Calculated properties

1. CaPbO2S (P4mm, no. 99), on the lattice of CaSnO2S: hybrid DFT (HSE06) theoretical E_g 1.1 eV